{"formula": "BaZrO3/Sr0.5Pb0.5Hf0.75Sn0.25O3 on LaInO3(001)", "xc": "a dielectric-dependent hybrid with spin–orbit coupling", "remark": "this method failed a lab check: barrier for electrons", "conduction-band edge of Sr0.5Pb0.5Hf0.75Sn0.25O3 above that of BaZrO3 [eV]": 0.108}